DFT results

With GGA-PBEsol, we obtain for Mn3 Te4 Zn1 in R3m, #160 (remark: not the ground state) an arithmetic mean of the Voigt and Reuss shear moduli of 12.08 GPa, an E_VRH of 32.28 GPa, a c11 of 47.70 GPa, a c12 of 21.12 GPa, a c13 of 24.04 GPa and a c33 of 65.20 GPa. With GGA-PBEsol, we obtain for Be4 Ga1 Ir1 in F-43m, #216 an arithmetic mean of the Voigt and Reuss shear moduli of 138.9 GPa, an E_VRH of 335.0 GPa, a c11 of 395.8 GPa, a c12 of 87.08 GPa and a c44 of 129.4 GPa. Calculations on Cu1 O1 Sc1 Te1 in P4/nmm, #129 with PET-OMat-S (machine-learned potential) yield an arithmetic mean of the Voigt and Reuss shear moduli of 25.35 GPa, an E_VRH of 68.36 GPa, a c11 of 146.0 GPa, a c12 of 51.64 GPa, a c13 of 41.78 GPa and a c33 of 119.2 GPa. With MACE-MPA-0 (machine-learned potential), we obtain for Cu3 O1 S3 Sr1 in Pm, #6 an arithmetic mean of the Voigt and Reuss shear moduli of 14.55 GPa, an E_VRH of 39.86 GPa, a highest phonon frequency at q = 0 for the cell used in the calculation of 367.8 cm-1, an isotropic Poisson ratio (VRH) of 0.370, a longitudinal sound velocity v_l (polycrystalline) of 4.155 km/s and a polycrystalline shear wave velocity of 1.888 km/s.